## potassium nickel arsenide (K<sub>2</sub>NiAs<sub>2</sub>) (Cmcm, orthorhombic)
r2SCAN+rVV10 results
mean K Bader volume: 22.0 Å³
mean Ni Bader volume: 15.8 Å³
mean As Bader volume: 34.2 Å³

## ordered Ba<sub>0.2</sub>Sr<sub>0.3</sub>Ca<sub>0.5</sub> (C2/c, monoclinic)
DFT-r2SCAN results
ΔE<sub>f</sub>: 0.03 eV per atom

## C9H8N2O6 (P-1)
r2SCAN+rVV10 results
elastic stiffness C24: -12.2 GPa
elastic stiffness C25: -6.4 GPa
elastic stiffness C26: 10.6 GPa
elastic stiffness C34: -4.0 GPa
elastic stiffness C35: -0.4 GPa
elastic stiffness C36: 4.3 GPa

## C<sub>5</sub>H<sub>12</sub>CuN<sub>2</sub>O<sub>4</sub> (P-1, triclinic)
r2SCAN+rVV10 results
main component V<sub>zz</sub> of the EFG tensor at Cu: -6.14 ×10²¹ V/m²
EFG asymmetry parameter η at the Cu site: 0.35
Cu quadrupolar coupling magnitude: 32.6 MHz
highest NQR transition frequency for Cu: 16.7 MHz

## TmCo3B2 (P6/mmm)
DFT-r2SCAN results
modulus of elasticity in shear: 144 GPa
Young modulus: 354 GPa
Poisson coefficient: 0.23
ρ: 9.69 g cm⁻³
incompressibility K: 218 GPa
universal elastic anisotropy index: 0.10

## BGe<sub>3</sub>H<sub>4</sub>NO<sub>8</sub> (P-1, triclinic)
DFT-r2SCAN results
bulk elastic modulus: 53 GPa

## La-Ir-Ga compound La<sub>3</sub>Ir<sub>7</sub>Ga<sub>2</sub> (R-3m, rhombohedral)
DFT-r2SCAN results
cell volume per atom: 18.3 Å^3/atom

## Ta-Fe-Co-Ga compound TaFeCoGa (F-43m, cubic)
DFT-r2SCAN results
elastic stiffness C11: 306 GPa
elastic stiffness C12: 139 GPa
elastic stiffness C44: 133 GPa

## ordered YTe<sub>0.25</sub>Se<sub>0.5</sub>S<sub>0.25</sub> (P2/m, monoclinic)
DFT-r2SCAN results
ΔE<sub>f</sub>: -1.93 eV per atom

## scandium manganese boride (ScMn<sub>2</sub>B<sub>2</sub>) (I4/mmm, tetragonal)
DFT-r2SCAN results
ΔE<sub>f</sub>: -0.49 eV per atom

## molybdenum chromium boride (Mo<sub>2</sub>CrB<sub>2</sub>) (P4/mbm, tetragonal)
DFT-r2SCAN results
remark: metallic, and in good metals electrons carry most of the heat
Pugh's ratio B/G: 1.46
longitudinal speed of sound: 8.17 km/s
transverse sound velocity: 4.89 km/s
mean acoustic wave velocity: 5.41 km/s
T<sub>Debye</sub>: 734 K
minimum lattice thermal conductivity: 2.1 W/(m·K)

## Cs2Pd2NpS4 (C2/m)
r2SCAN+rVV10 results
Pd magnetic moment: -0.06 μ_B
Np magnetic moment: 3.02 μ_B